First-principles data

Compound & Symmetry & System & Theory & Remark & Result \\
\hline
W3MoO12 & Amm2, No. 38 & +2.4% [010] uniaxial strain, lateral dimensions fixed & DFT-PBE & doubtful & electron effective mass 0.24 m_e \\
La2AlGaS6 & P4/mmm & - & MACE-MPA-0 (machine-learned potential) & without LO-TO splitting & highest zone-center phonon 389 cm-1 \\
Cs2PbPBr & Cmmm, No. 65 & - & DFT-PBE & - & calculated band gap 0.00 eV \\
Si5C3Ge2 & R3m & - & AM05 & - & volume 15.4 Å³/atom \\
Cs3CuNiO4 & Cmcm, No. 63 & - & DFT-r2SCAN & - & magnetic moment 0.00 μB/atom \\
MgZnSSe & P3m1, No. 156 & - & DFT-PBEsol & - & volume 22.5 Å³/atom \\
TaIrO4 & Cmmm, No. 65 & - & revPBE & - & volume 11.6 Å³/atom \\
CaPbAl4S8 & P422, No. 89 & - & HSE06@PBE & - & calculated band gap 4.13 eV \\
double perovskite Ba2LaIrO6 & R-3, No. 148 & - & DFT-PBE & - & lattice constant a 6.135 Å; lattice constant c 14.82 Å; density 7.237 g/cm³; mean distance to the nearest neighbour 2.193 Å; shortest distance from O to its first shell of neighbours 1.987 Å; longest distance from O to its first shell of neighbours 1.987 Å \\
LiPtIn2 & Fm-3m, No. 225 & - & DFT-PBEsol & - & density of states within about 0.2 eV of the Fermi level 0.248 states/eV per atom; mean Fermi velocity 10.88 10⁵ m/s; shear modulus (Hill average) 35.52 GPa; Young's modulus (Hill average) 95.33 GPa; elastic constant C11 120.0 GPa; elastic constant C12 90.55 GPa \\
WMoTe4 & - & atomically thin sheet & DFT-PBEsol & - & formation energy -0.16 eV/atom \\
PtGe & Pnma, No. 62 & lattice parameters set to NiGe values & DFT-PBEsol & - & density of states within about 0.2 eV of the Fermi level 0.182 states/eV per atom \\